Calculated properties

We ran HSE06 on the strontium–tungsten complex (Sr_Hf–W_Hf) in m-hafnium(IV) oxide (charge +1, spin 1/2, about C1 symmetry, nucleus: Sr with 7 O at 2.33 to 2.47 Å, part of the defect, 2.37 Å from the atom with the most spin) (remark: this charge is never the stable one; the isotropic part lacks core polarization) and found that its ⁸⁷Sr principal hyperfine coupling constant of smallest magnitude is -11.0 MHz, its intermediate-magnitude principal value of the ⁸⁷Sr hyperfine tensor is -11.1 MHz and its ⁸⁷Sr principal hyperfine coupling constant of largest magnitude is -26.6 MHz.
We ran HSE06 on Na on Sr's site next to Na on Sr's site in tetragonal SrTiO3 (I4/mcm) (charge -1, spin 1/2, about C1 symmetry, nucleus: Sr with 12 O at 2.63 to 2.92 Å, 2.92 Å from the atom with the most spin) (remark: this charge is never the stable one; some of the distortion may be the host's own; the isotropic part lacks core polarization) and found that its ⁸⁷Sr principal hyperfine coupling constant of smallest magnitude is 3.28 MHz, its intermediate-magnitude principal value of the ⁸⁷Sr hyperfine tensor is 3.65 MHz and its ⁸⁷Sr principal hyperfine coupling constant of largest magnitude is 3.84 MHz.